Calculated properties

harmonic transition-state theory on RPBE//rev-vdW-DF2 predicts that the reaction SiH3SiH2SiH2* → SiH3SiH2* + SiH2* on Si-terminated CoSi2(111) (remark: a pose with a barely broken bond is lower) has a lg(k_fwd/s⁻¹) at 200 °C of 9.7, a lg(k_fwd/s⁻¹) at 300 °C of 10.2 and a lg(k_fwd/s⁻¹) at 400 °C of 10.5.

harmonic transition-state theory on r2SCAN+rVV10//rev-vdW-DF2 gives the bond scission of adsorbed CH3OH that gives CH2OH* and H* on ruthenium (10-11) (remark: the same calculation in rev-vdW-DF2 missed its lab check on barriers) a lg(k_fwd/s⁻¹) at 200 °C of 7.9, a lg(k_fwd/s⁻¹) at 300 °C of 8.6, a lg(k_fwd/s⁻¹) at 400 °C of 9.0, a log10(k_rev/s⁻¹) at 300 °C, per site at unit coverages of 3.3 and a log10 of the reactive uptake coefficient per gas-surface collision at T = 300 °C of -0.1.

harmonic transition-state theory on RPBE//rev-vdW-DF2 predicts that the formation of SiBr3* and an adsorbed hydrogen atom from SiHBr3* on silicon-terminated C49-type TiSi2(021) (Miller indices for a < c < b) (remark: the reactant is unbound in this method, so this means little) has a lg(k_fwd/s⁻¹) at 200 °C of 8.4, a lg(k_fwd/s⁻¹) at 300 °C of 9.1 and a lg(k_fwd/s⁻¹) at 400 °C of 9.6.

harmonic transition-state theory on optB88-vdW//rev-vdW-DF2 gives the reaction N2* → 2 N* on Mo(110) precovered with 10.7 F per nm² (1.12 nm² cell) (remark: the same calculation in rev-vdW-DF2 missed its lab check on clean surfaces' barriers; the layer rearranges into a higher form than its reference, and a lower one may exist; the layer has a lower arrangement that the search missed) a lg(k_fwd/s⁻¹) at 200 °C of 5.3, a lg(k_fwd/s⁻¹) at 300 °C of 6.7, a lg(k_fwd/s⁻¹) at 400 °C of 7.7 and a log10(k_rev/s⁻¹) at 300 °C, per site at unit coverages of -10.5.

harmonic transition-state theory on r2SCAN+rVV10//rev-vdW-DF2 predicts that the decomposition of chemisorbed or physisorbed CH3N(CH2)CH3 to surface-bound CH3N(CH2)CH2 and H on Al/Ir-terminated IrAl(110) (remark: the same calculation in rev-vdW-DF2 missed its lab check on barriers) has a lg(k_fwd/s⁻¹) at 200 °C of 9.2, a lg(k_fwd/s⁻¹) at 300 °C of 9.8, a lg(k_fwd/s⁻¹) at 400 °C of 10.2 and a log10(k_rev/s⁻¹) at 300 °C, per site at unit coverages of 3.4.

harmonic transition-state theory on rev-vdW-DF2 gives AlH(CH3)2Cl* + RuCl(CO)3* → Ru(CH3)Cl(CO)3* + AlH(CH3)Cl* on RuAl(100) (Al termination) (remark: this method missed its lab check on barriers) a log10 k_fwd (s⁻¹ per site, unit coverages) at 200 °C of -7.5, a log10 k_fwd (s⁻¹ per site, unit coverages) at 300 °C of -4.1, a log10 k_fwd (s⁻¹ per site, unit coverages) at 400 °C of -1.8 and a log10(k_rev/s⁻¹) at 300 °C, per site at unit coverages of 3.4.

harmonic transition-state theory on optB88-vdW//rev-vdW-DF2 gives SiOC(CF3)(CHC(CF3)(O))* dissociation to Si* + hfac* on the (111) facet of copper (hfac: hexafluoroacetylacetonate) (remark: the same calculation in rev-vdW-DF2 missed its lab check on barriers; only an estimate, as no saddle converged) a lg(k_fwd/s⁻¹) at 200 °C of 9.8, a lg(k_fwd/s⁻¹) at 300 °C of 10.5, a lg(k_fwd/s⁻¹) at 400 °C of 11.0 and a log10(k_rev/s⁻¹) at 300 °C, per site at unit coverages of 12.7.

harmonic transition-state theory on optB88-vdW//rev-vdW-DF2 gives CHNH2_ad → CNH2_ad + H_ad on δ-Ni2Si (100) (Ni-terminated, axes b < a < c) (remark: the same calculation in rev-vdW-DF2 missed its lab check on barriers) a lg(k_fwd/s⁻¹) at 200 °C of 6.5, a lg(k_fwd/s⁻¹) at 300 °C of 7.9, a lg(k_fwd/s⁻¹) at 400 °C of 8.8 and a log10(k_rev/s⁻¹) at 300 °C, per site at unit coverages of 10.8.

harmonic transition-state theory on RPBE//rev-vdW-DF2 gives the reaction HCN* → CN* + H* on Ni/Si-terminated NiSi(010) (axes b < a < c) (remark: the surface itself rearranges) a lg(k_fwd/s⁻¹) at 200 °C of 2.1, a lg(k_fwd/s⁻¹) at 300 °C of 4.1, a lg(k_fwd/s⁻¹) at 400 °C of 5.5, a log10(k_rev/s⁻¹) at 300 °C, per site at unit coverages of 5.6 and a log10 of the reactive uptake coefficient per gas-surface collision at T = 300 °C of -2.8.

harmonic transition-state theory on optB88-vdW//rev-vdW-DF2 gives the reaction Pt(MeCp)(CH3)* → Pt(MeCp)* + CH3* on Si-terminated PtSi(011) (axes b < a < c) (remark: the same calculation in rev-vdW-DF2 missed its lab check on barriers) a lg(k_fwd/s⁻¹) at 200 °C of 10.7, a lg(k_fwd/s⁻¹) at 300 °C of 11.1, a lg(k_fwd/s⁻¹) at 400 °C of 11.4 and a log10(k_rev/s⁻¹) at 300 °C, per site at unit coverages of 0.7.

harmonic transition-state theory on RPBE//rev-vdW-DF2 gives dissociation of adsorbed C2H2 into 2 adsorbed CH on the Al/Sc-terminated Al3Sc(111) surface a lg(k_fwd/s⁻¹) at 200 °C of 1.3, a lg(k_fwd/s⁻¹) at 300 °C of 3.3, a lg(k_fwd/s⁻¹) at 400 °C of 4.8, a log10(k_rev/s⁻¹) at 300 °C, per site at unit coverages of 7.9 and a log10 of the reactive uptake coefficient per gas-surface collision at T = 300 °C of 0.0.

harmonic transition-state theory on optB88-vdW//rev-vdW-DF2 gives SiH3SiH2(ads) → SiH3(ads) + SiH2(ads) on W(110) (remark: the same calculation in rev-vdW-DF2 missed its lab check on barriers; an adsorbate has partly split; the path may rise further; the barrier may be far too high, as the path may not begin at the reactant's lowest pose; only an estimate, as no saddle converged; further bonds break past the saddle) a lg(k_fwd/s⁻¹) at 200 °C of -7.3, a lg(k_fwd/s⁻¹) at 300 °C of -3.6 and a lg(k_fwd/s⁻¹) at 400 °C of -0.9.